First-principles data

rev-vdW-DF2 gives the band of the O-H stretch of OH bonded to Ga (one mode per cell) at the reacting site after the step O-SiH3* + H2O → O-SiH2(OH)* + H2 (earlier: SiH3(NiPr2) binds at O-H and loses NiPr2 as HNiPr2) on amorphous InGaZnO4 with 6.9 OH/nm² (simulation cell of 1.2 nm²) (remark: not checked against measurements; one small patch, and a learned potential made the glass; the product may have lower forms) an infrared band strength per cell for out-of-plane polarisation of 1.6 km/mol.

GGA-PBEsol gives the band of the antisymmetric C-H stretch of CH3 bonded to In (4 modes per cell) at the reacting site after the step InMe3 → InMe2* + Me* on clean (111) surface of rhodium (simulation cell of 1.0 nm²) (remark: not checked against measurements; the product may have lower forms) an infrared band strength per cell for out-of-plane polarisation of 2.8 km/mol.

rev-vdW-DF2 gives the band of the antisymmetric deformation of CH3 bonded to N (the higher in wavenumber of 2 such; 2 modes per cell) at the reacting site after the step SiMe3(NMe2) → SiMe3* + NMe2* on clean (111) surface of silver (simulation cell of 1.2 nm²) (remark: not checked against measurements; the product may have lower forms) an infrared band strength per cell for out-of-plane polarisation of 2.8 km/mol.

rev-vdW-DF2 gives the band of the Ir-C stretch of CH3 bonded to Ir (one mode per cell) at the reacting site before the step Me* + H* → CH4 (earlier: CH4 dissociates at a bond to H) on clean (111) surface of iridium (simulation cell of 1.0 nm²) (remark: not checked against measurements) an infrared band strength per cell for out-of-plane polarisation of 0.1 km/mol.

rev-vdW-DF2 gives the band of the torsion of OH2 bonded to Al (mixed with the Al-O stretch of OH bonded to Al; one mode per cell) on AlN(0001) with three OH and one H2O per four surface Al atoms (one adsorbate on each) (simulation cell of 1.0 nm²) (remark: not checked against measurements; the slab has an unscreened polarization field) an infrared band strength per cell for out-of-plane polarisation of 30 km/mol.

r²SCAN+rVV10 predicts that the band of the bend of OH bonded to two Zr (the 3rd highest in wavenumber of 4 such; one mode per cell) at the reacting site after the step O-H* + HfCl4 → O-HfCl3* + HCl on hydroxylated monoclinic ZrO2(001), with 7.5 bridging OH per nm² (1.1 nm² cell) (remark: not checked against measurements; the product may have lower forms) has an infrared band strength per cell for out-of-plane polarisation of 44 km/mol.

rev-vdW-DF2 gives the band of the symmetric Mo-C stretch of CH bonded to two C and two Mo (mixed with the skeletal bend at CH bonded to two C and two Mo; Mo-C stretch of CH bonded to two C and Mo; one mode per cell) at the reacting site before the step C5H5* + H* → CpH (earlier: CpH dissociates at a bond to H) on clean (110) surface of molybdenum (simulation cell of 1.1 nm²) (remark: not checked against measurements) an infrared band strength per cell for out-of-plane polarisation of 0.2 km/mol.

GGA-PBEsol gives the band of the O-H stretch of hydrogen-bonded OH bonded to two Al (the higher in wavenumber of 2 such; 3 modes per cell) at the reacting site after the step O-H* + Si(nPr)Cl3 → O-Si(nPr)Cl2* + HCl on hydroxyl-covered (0001) face of alpha-Al2O3 with 15.3 bridged OH groups/nm² (simulation cell of 1.4 nm²) (remark: not checked against measurements; the product may have lower forms) an infrared band strength per cell for out-of-plane polarisation of 250 km/mol.

r²SCAN+rVV10 gives the band of the umbrella of CH3 bonded to Si (one mode per cell) at the reacting site after the step SiH3CH3(g) → SiH2CH3* + H* (at neighbouring atoms of two dimers in one row (bare Ge and bare Ge)) on clean (2 × 1) Si(001) surface (simulation cell of 2.4 nm²) (remark: not checked against measurements; the product may have lower forms) an infrared band strength per cell for out-of-plane polarisation of 2.1 km/mol.

rev-vdW-DF2 predicts that the band of the antisymmetric N-H stretch of weakly hydrogen-bonded NH2 bonded to Si (one mode per cell) at the reacting site after the step N-H* + Ru(EtCp)(dmpd) → N-Ru(EtCp)* + Hdmpd (dmpd = 2,4-dimethylpentadienyl) on (0001)-oriented β-Si3N4 with 6.0 NH2 and 6.0 NH surface species per nm² (simulation cell of 1.5 nm²) (remark: not checked against measurements; the product may have lower forms) has an infrared band strength per cell for out-of-plane polarisation of 9.1 km/mol.

GGA-PBEsol predicts that the band of the O-H stretch of weakly hydrogen-bonded OH bonded to Si (the lower in wavenumber of 2 such; one mode per cell) at the reacting site before the step O-HfBr3* + NH3 → O-HfBr2(NH2)* + HBr (earlier: HfBr4 binds at O-H and loses Br as HBr) on α-cristobalite SiO2(101) with 4.9 single silanols per nm² (1.6 nm² cell) (remark: not checked against measurements) has an infrared band strength per cell for out-of-plane polarisation of 150 km/mol.

GGA-PBEsol predicts that the band of the C-H stretch of CH bonded to two C and Pt (4 modes per cell) at the reacting site after the step Pt(MeCp)Me3 → C9H15Pt* + H* (Pt(MeCp)Me3 dissociates at a C-H bond of the ring's methyl) on Ru(0001), with a quarter layer of O in hcp hollows (2×2) (1.0 nm² cell) (remark: not checked against measurements; the product may have lower forms) has an infrared band strength per cell for out-of-plane polarisation of 0.3 km/mol.

rev-vdW-DF2 predicts that the band of the umbrella of CH3 bonded to Si (3 modes per cell) at the reacting site after the step SiMe3(NMe2) → SiMe3* + NMe2* on clean (100) surface of copper (simulation cell of 1.0 nm²) (remark: not checked against measurements; the product may have lower forms) has an infrared band strength per cell for out-of-plane polarisation of 0.9 km/mol.

r²SCAN+rVV10 gives the band of the wag of SH2 bonded to Zn (the highest in wavenumber of 3 such; one mode per cell) at the reacting site after the step S-H* + MoO2Cl2 → S-MoO2Cl* + HCl on zinc-blende ZnS(110), with one H2S for each top Zn, a third of them split into SH and H (1.2 nm² cell) (remark: not checked against measurements; the product may have lower forms) an infrared band strength per cell for out-of-plane polarisation of 1.6 km/mol.

rev-vdW-DF2 gives the band of the Si-O stretch of O bonded to Hf and Si (one mode per cell) at the reacting site after the step O-H* + SiMe3(NMe2) → O-SiMe3* + HNMe2 on amorphous HfO2 with 6.7 OH/nm² (simulation cell of 1.2 nm²) (remark: not checked against measurements; one small patch, and a learned potential made the glass; the product may have lower forms) an infrared band strength per cell for out-of-plane polarisation of 240 km/mol.

rev-vdW-DF2 predicts that the band of the symmetric Si-C stretch of CH3 bonded to Si and W (one mode per cell) at the reacting site after the step SiMe3(NMe2) → SiMe3* + NMe2* on clean (110) surface of tungsten (simulation cell of 1.1 nm²) (remark: not checked against measurements; the product may have lower forms) has an infrared band strength per cell for out-of-plane polarisation of 2.5 km/mol.